Computed values

[G0W0 with spin-orbit coupling] BiZnO₃ in R3: theoretical band gap = 1.5 eV
[r2SCAN+rVV10] GaAl₂Te₃ in C2/m: bulk modulus = 22 GPa
[DFT-r2SCAN] Rb₂AgIn₇ in P4mm: volume = 30 Å³ per atom
[r2SCAN+rVV10] Sc3SiN2 in P63/mmc: magnetic moment = 0.0 μB per atom
[r2SCAN+rVV10] Ga5P3Te3 in Pmm2: density = 5.08 g/cm³, energy above competing phases = 39 meV/atom, cohesive energy = 3.44 eV/atom
[DFT-r2SCAN] ordered Ba₀.₁₂₅Ca₀.₈₇₅NbO₄ in P1: volume = 14 Å³ per atom
[DFT-r2SCAN] Ti₂WGa in Fm3̄m, (110) surface (remark: on (110), with the saddle 0.46 eV below the gas): barrier to splitting gaseous H2O in r2SCAN = 0.00 eV
[DFT-r2SCAN] Tb₂Ir₂Ge in C2/c, neutral terbium monovacancy (VTb), Tb-rich: formation energy = 3.1 eV